Calculated properties

Ba2CuO3 (space group Immm), neutral O vacancy by r2SCAN+rVV10 => change in net spin moment caused by a single vacancy 0.00 μB